- WGeSi (space group I4mm): RPBE density of states within about 0.4 eV of the Fermi energy 0.188 states/eV per atom
- yttrium orthotantalate (YTaO4) (space group P2_1/c), (010) slab, 4.9 Å thick film: RPBE electron affinity χ 3.02 eV